DFT results

r2SCAN + SOC run on lithium triniobate (space group P2_1/c, #14), electron carriers (remark: The electrons are so heavy that they may hop rather than move in bands, which the calculation assumes) finished: absolute Seebeck coefficient S(T = 900 K) at doping level N = 1e+18 cm⁻³ = -801 μV K⁻¹, absolute Seebeck coefficient S(T = 900 K) at doping level N = 1e+19 cm⁻³ = -602 μV K⁻¹, absolute Seebeck coefficient S(T = 900 K) at doping level N = 1e+20 cm⁻³ = -404 μV K⁻¹, absolute Seebeck coefficient S(T = 900 K) at doping level N = 1e+21 cm⁻³ = -206 μV K⁻¹
HSE06 + SOC run on ε-InSe (space group P-6m2), electrons finished: absolute Seebeck coefficient S(T = 900 K) at doping level N = 1e+18 cm⁻³ = -378 μV K⁻¹, absolute Seebeck coefficient S(T = 900 K) at doping level N = 1e+19 cm⁻³ = -193 μV K⁻¹, absolute Seebeck coefficient S(T = 900 K) at doping level N = 1e+20 cm⁻³ = -81 μV K⁻¹